DFT results

The initial uptake of RuO4 after the inhibitor thiophene (100 Pa; a layer with a one-molecule gap in each cell wherever it stays) on bare TiN(100) against amorphous SiO2 terminated by 4.1 OH per nm² (at 10 Pa precursor) was studied in transition-state theory on rev-vdW-DF2//r2SCAN+rVV10 (no better than guessing on published processes) (remark: this method missed its lab check on sticking probabilities; first steps on ideal surfaces, not a film's selectivity; one patch of a glass that a learned potential made; the limits are for a further step that takes 1 s or no time; the slab has a lower form; this approach missed its lab check on selectivity), where its lower limit of log10 of the uptake rate on TiN(100) over that on SiO2 at 150 °C equals 12.2, its lower limit of log10 of the uptake rate on TiN(100) over that on SiO2 at 250 °C equals 10.7, its lower limit of log10 of the uptake rate on TiN(100) over that on SiO2 at 350 °C equals 9.6, its upper-bound log10 uptake-rate ratio TiN(100)/SiO2 at 150 °C equals 24.7, its upper-bound log10 uptake-rate ratio TiN(100)/SiO2 at 250 °C equals 23.1 and its upper-bound log10 uptake-rate ratio TiN(100)/SiO2 at 350 °C equals 21.9.